DFT-HSE06 gives CoCuRu2 in P-6m2, no. 187 (remark: doubtful) a net magnetic moment of 0.41 μB/atom.
DFT-PBEsol predicts that the (110) surface of Mn5FeCo4 in P4/mmm (7.9 Å film) (remark: doubtful) has a work function of 4.85 eV.
SevenNet-0 (machine-learned potential) gives O4SiZn2-I a formation energy of -2.09 eV/atom. Experimentally, it has a formation enthalpy of -1636.7 kJ/mol (298 K).
HISS predicts that Co3Hf2Mn in R-3m, no. 166 has a density of states within about 0.4 eV of the Fermi level of 0.374 states/eV per atom, a spin polarisation near the Fermi level of 2.14 % and a largest spin moment on one atom of 3.524 μB.
DFT-HSE06 gives the (100) surface of BaGa in I4/mmm (11.0 Å film) (remark: doubtful) a density of states within about 0.2 eV of the Fermi level of 0.750 states/eV per atom.
HSE12 predicts that the (100) surface of AlY2Zn2 in P4/mbm, no. 127 (thickness t = 6.9 Å) has a work function of 2.89 eV.
DFT-PBEsol predicts that BP2Ru3Sc3 in P-62m, no. 189 (remark: without LO-TO splitting) has a highest zone-center phonon frequency of 475 cm-1.
HSEsol predicts that a neutral O vacancy in Ba2ZnWO6 in Fm-3m (30-atom cell) has a calculated widest gap near the Fermi level of 1.779 eV and a calculated gap between filled and empty levels of 1.411 eV.
PET-OMat-S (machine-learned potential) gives the (110) surface of Sc7Y3 in C2/m, no. 12 (thickness t = 9.0 Å) a surface energy of 1.01 J/m2.
DFT-r2SCAN gives CuGaMg3PdY3 in P-6, no. 174 a formation energy of -0.50 eV/atom.
DFT-PBEsol predicts that the (110) surface of CsCl-type CaPd in Pm-3m, no. 221 (thickness t = 14.7 Å) has a surface energy of 0.80 J/m2.
PET-MAD-S 1.6 (machine-learned potential) predicts that Cu2MoO7W in P-1, no. 2 has a volume of 12.1 Å³/atom.
MACE-MPA-0 (machine-learned potential) predicts that AgPd10Zn in C2/m, no. 12 has a shear modulus (Hill average) of 43.91 GPa, a Young's modulus (Hill average) of 119.2 GPa, a highest zone-centre vibration of the computed cell of 201.3 cm⁻¹, an energy of mixing from Pd5Zn and Pd5Ag in the C2/m structure of -2.861 meV/atom, a Poisson's ratio (Hill average) of 0.357 and a longitudinal speed of sound in a polycrystal of 4.240 km/s.
DFT-r2SCAN predicts that Cu2Ni7 in P-62m, no. 189 has an elastic constant C13 of 113.1 GPa, an elastic constant C33 of 355.8 GPa, an elastic constant C44 of 41.39 GPa, a largest spin moment on one atom of 0.788 μB, a Poisson's ratio (Hill average) of 0.346 and a longitudinal speed of sound in a polycrystal of 5.573 km/s.
PET-OMat-S (machine-learned potential) gives the (100) surface of B2V2Zr in I4/mmm, no. 139 (thickness t = 5.1 Å) a surface energy of 2.93 J/m2.
vdW-DF predicts that CoFeO6Pt2 in Cmmm, no. 65 has a density of states within about 0.4 eV of the Fermi level of 0.500 states/eV per atom, a spin polarisation near the Fermi level of -78.57 % and a largest spin moment on one atom of 3.784 μB.